| crystal | case | functional | remark | result |
|---|---|---|---|---|
| amorphous 3:1:2 indium-gallium-zinc oxide | In atom (bonded to 5 O; to 6 O without the defect; 3.68 Å from the defect) at interstitial H (charge -1; as a hydroxyl; nearest metals Zn at 2.3 Å, Zn at 2.5 Å, In at 2.6 Å, In at 2.6 Å and In at 2.9 Å) | DFT (r2SCAN) | such values missed their lab check, which had only other elements; a learned potential made the glass; it may ionize in a larger cell; metals trap two of the electrons, and in HSE06 such forms are almost never as stable as charge +1 | quadrupole coupling C_Q of ¹¹⁵In 193 MHz; field-gradient asymmetry η 0.26 |
| reaction SiH3OC(CH3)(CHC(CH3)(O))* → acac* + SiH3* on Sc/Si-terminated ScSi(010) (axes c < a < b) | acac: acetylacetonate | r²SCAN+rVV10//rev-vdW-DF2 | not checked against measurements; the program warned about an electronic state; a lower, chelated state may have been missed | reaction energy (each species adsorbed separately) -0.48 eV |